Calculated properties

[r²SCAN shifted to the HSE06 gap] Ce3 Cu1 S7 Si1 in P6_3, hexagonal: E_onset (direct absorption, α = 1/μm) = 2.81 eV, calculated onset–gap separation (E_onset − E_gap) = 0.20 eV, E_onset (direct absorption, α = 10/μm) = 4.06 eV, α_direct at λ = 589 nm = 0.00 per μm, maximum theoretical PV efficiency for a 0.5-micrometer-thick absorber (direct absorption only) = 4.9 %
[r2SCAN] C1 Ni1 Pd1 Sc2 in P4/mmm, tetragonal: elastic stiffness constant C11 = 247 GPa, elastic stiffness constant C12 = 57.5 GPa, elastic stiffness constant C13 = 82.1 GPa, elastic stiffness constant C33 = 345 GPa, elastic stiffness constant C44 = 45.6 GPa, elastic stiffness constant C66 = 61.9 GPa